DFT results

gas-phase reaction of Rh(hfac)(CO) with SiH2Cl2 to give Rh(SiH2Cl)(hfac)Cl(CO), hfac: hexafluoroacetylacetonate | ωB97X-D3(BJ) | Hirshfeld charge on the Rh in the first reactant 0.31 e | Si-Cl distance (reacting bond in the second reactant) 2.04 Å | Si-Cl Mayer bond order (reacting bond in the second reactant) 1.18 | Hirshfeld charge on the Si in the second reactant 0.35 e